Computed values

harmonic transition-state theory on r²SCAN+rVV10//rev-vdW-DF2 predicts that CO2* → CO* + O* on Mo(110) precovered with 10.7 O/nm² (surface cell area 1.12 nm²) (remark: the same calculation in rev-vdW-DF2 missed its lab check on clean surfaces' barriers; the layer has a lower arrangement that the search missed) has a log10(k_f/s⁻¹) at 200 °C of 10.2, a log10(k_f/s⁻¹) at 300 °C of 10.6, a log10(k_f/s⁻¹) at 400 °C of 11.0 and a base-10 logarithm of the per-site reverse rate constant in s⁻¹ at 300 °C and unit coverages of -6.2.
harmonic transition-state theory on r²SCAN+rVV10//rev-vdW-DF2 gives the loss of one H atom from adsorbed CH3N to the Ni/Si-terminated NiSi(111) surface, leaving CH2N* and H* (remark: the same calculation in rev-vdW-DF2 missed its lab check on barriers) a log10(k_f/s⁻¹) at 200 °C of 2.9, a log10(k_f/s⁻¹) at 300 °C of 4.6, a log10(k_f/s⁻¹) at 400 °C of 5.7 and a base-10 logarithm of the per-site reverse rate constant in s⁻¹ at 300 °C and unit coverages of 1.7.
harmonic transition-state theory on rev-vdW-DF2 gives the reaction Ta(N(CH3)2)5* + H* → Ta(N(CH3)2)4* + HN(CH3)2* on Al-terminated Al3Ta(110) (remark: this method missed its lab check on barriers; the saddle is only one stage's, and another may be higher; a lower minimum lies just before the saddle; DFT didn't follow the whole path) a log10 k_fwd (s⁻¹ per site, unit coverages) at 200 °C of 3.7, a log10 k_fwd (s⁻¹ per site, unit coverages) at 300 °C of 5.2 and a log10 k_fwd (s⁻¹ per site, unit coverages) at 400 °C of 6.3.
harmonic transition-state theory on r²SCAN+rVV10//rev-vdW-DF2 gives the reaction Co(CH3C(O)CHC(CH2)O)(acac)* → Co(acac)* + CH3C(O)CHC(CH2)O* on Al/Co-terminated CoAl(110) (acac: acetylacetonate) (remark: the same calculation in rev-vdW-DF2 missed its lab check on barriers; the program warned about an electronic state; the energy of spin polarization is rev-vdW-DF2's; may be too high, as its change with spin is borrowed; the barrier may be far too high, as the path may not begin at the reactant's lowest pose; DFT didn't follow the whole path; the slab's lower magnetic state isn't used) a log10(k_f/s⁻¹) at 200 °C of 1.8, a log10(k_f/s⁻¹) at 300 °C of 3.9 and a log10(k_f/s⁻¹) at 400 °C of 5.3.
harmonic transition-state theory on RPBE//rev-vdW-DF2 gives the loss of one H atom from adsorbed CH2NC to the Ir(111) surface, leaving CHNC* and H* a log10(k_f/s⁻¹) at 200 °C of 0.0, a log10(k_f/s⁻¹) at 300 °C of 2.1, a log10(k_f/s⁻¹) at 400 °C of 3.5 and a base-10 logarithm of the per-site reverse rate constant in s⁻¹ at 300 °C and unit coverages of 5.1.
harmonic transition-state theory on RPBE//rev-vdW-DF2 predicts that the loss of one O atom from adsorbed RhO(CH2CHCHCH2) to the Rh(111) surface, leaving Rh(CH2CHCHCH2)* and O* (remark: the saddle has no imaginary mode on a rigid slab; DFT didn't follow the whole path) has a log10(k_f/s⁻¹) at 200 °C of 13.0, a log10(k_f/s⁻¹) at 300 °C of 13.1, a log10(k_f/s⁻¹) at 400 °C of 13.0 and a base-10 logarithm of the per-site reverse rate constant in s⁻¹ at 300 °C and unit coverages of 10.9.
harmonic transition-state theory on RPBE//rev-vdW-DF2 gives the reaction RuO(dmbd)* → Ru(dmbd)* + O* on Ru(0001) (dmbd: 2,3-dimethylbutadiene) a log10(k_f/s⁻¹) at 200 °C of 12.0, a log10(k_f/s⁻¹) at 300 °C of 12.1, a log10(k_f/s⁻¹) at 400 °C of 12.1 and a base-10 logarithm of the per-site reverse rate constant in s⁻¹ at 300 °C and unit coverages of 5.8.
harmonic transition-state theory on rev-vdW-DF2 predicts that Al(CH3)Cl2* dissociation into AlCl2* and CH3* on the Al/Rh-terminated RhAl(110) surface (remark: this method missed its lab check on barriers) has a log10(k_f/s⁻¹) at 200 °C of 9.0, a log10(k_f/s⁻¹) at 300 °C of 9.5, a log10(k_f/s⁻¹) at 400 °C of 9.8, a base-10 logarithm of the per-site reverse rate constant in s⁻¹ at 300 °C and unit coverages of 10.3 and a reactive sticking coefficient at 300 °C (log10) of 0.0.
harmonic transition-state theory on rev-vdW-DF2 gives the reaction CHNH* → HCN* + H* on Al-terminated γ-TiAl(110) (remark: this method missed its lab check on barriers) a log10(k_f/s⁻¹) at 200 °C of 9.8, a log10(k_f/s⁻¹) at 300 °C of 10.4, a log10(k_f/s⁻¹) at 400 °C of 10.9 and a base-10 logarithm of the per-site reverse rate constant in s⁻¹ at 300 °C and unit coverages of 2.1.
harmonic transition-state theory on optB88-vdW//rev-vdW-DF2 gives decomposition of surface-bound SiHF3 to SiHF2* and F* on Ru/Si-terminated CsCl-type RuSi (110) (remark: the same calculation in rev-vdW-DF2 missed its lab check on barriers; a pose with a barely broken bond is lower; the barrier may be too low, as DFT didn't follow the whole path; it probably has a faster way to split; DFT didn't follow the whole path) a log10(k_f/s⁻¹) at 200 °C of 1.3, a log10(k_f/s⁻¹) at 300 °C of 3.1 and a log10(k_f/s⁻¹) at 400 °C of 4.3.
harmonic transition-state theory on optB88-vdW//rev-vdW-DF2 gives Ta(CH3)2(NH3)Cl2* → Ta(CH3)2(NH2)Cl2* + H* on the N-terminated ε-TaN(10-11) surface (remark: the same calculation in rev-vdW-DF2 missed its lab check on barriers; further bonds break past the saddle) a log10(k_f/s⁻¹) at 200 °C of 4.1, a log10(k_f/s⁻¹) at 300 °C of 5.6, a log10(k_f/s⁻¹) at 400 °C of 6.7 and a base-10 logarithm of the per-site reverse rate constant in s⁻¹ at 300 °C and unit coverages of -3.9.
harmonic transition-state theory on RPBE//rev-vdW-DF2 predicts that the reaction ScCp2Cl* + H* → ScCpCl* + CpH* on Sc/Si-terminated ScSi(010) (axes c < a < b) (remark: the saddle is only one stage's, and another may be higher; DFT didn't follow the whole path) has a log10 k_fwd (s⁻¹ per site, unit coverages) at 200 °C of -1.3, a log10 k_fwd (s⁻¹ per site, unit coverages) at 300 °C of 1.3 and a log10 k_fwd (s⁻¹ per site, unit coverages) at 400 °C of 3.0.
harmonic transition-state theory on RPBE//rev-vdW-DF2 gives the loss of one H atom from adsorbed CH3C(CH2)CH2 to the Al/Sc-terminated Al3Sc(111) surface, leaving CH3C(CH)CH2* and H* a log10(k_f/s⁻¹) at 200 °C of 3.5, a log10(k_f/s⁻¹) at 300 °C of 5.1, a log10(k_f/s⁻¹) at 400 °C of 6.2 and a base-10 logarithm of the per-site reverse rate constant in s⁻¹ at 300 °C and unit coverages of 3.3.
harmonic transition-state theory on optB88-vdW//rev-vdW-DF2 gives the reaction Al(C2H5)(Cp)* → Al(C2H5)* + (Cp)* on Al/Ir-terminated IrAl(110) (remark: the same calculation in rev-vdW-DF2 missed its lab check on barriers; the barrier may be too low, as DFT didn't follow the whole path) a log10(k_f/s⁻¹) at 200 °C of 0.7, a log10(k_f/s⁻¹) at 300 °C of 3.0, a log10(k_f/s⁻¹) at 400 °C of 4.5 and a base-10 logarithm of the per-site reverse rate constant in s⁻¹ at 300 °C and unit coverages of 2.7.
harmonic transition-state theory on r²SCAN+rVV10//rev-vdW-DF2 predicts that bond scission in Ti(CH3)2* yielding Ti(CH2)(CH3)* + H* on Si-terminated TiSi(210) (axes chosen so that b < c < a) (remark: the same calculation in rev-vdW-DF2 missed its lab check on barriers) has a log10(k_f/s⁻¹) at 200 °C of 2.9, a log10(k_f/s⁻¹) at 300 °C of 4.7, a log10(k_f/s⁻¹) at 400 °C of 6.0 and a base-10 logarithm of the per-site reverse rate constant in s⁻¹ at 300 °C and unit coverages of 8.0.
harmonic transition-state theory on RPBE//rev-vdW-DF2 predicts that the reaction Al(CH3)F2* → Al(CH3)F* + F* on W(110) has a log10(k_f/s⁻¹) at 200 °C of 7.3, a log10(k_f/s⁻¹) at 300 °C of 8.3, a log10(k_f/s⁻¹) at 400 °C of 9.0, a base-10 logarithm of the per-site reverse rate constant in s⁻¹ at 300 °C and unit coverages of 11.8 and a reactive sticking coefficient at 300 °C (log10) of -0.2.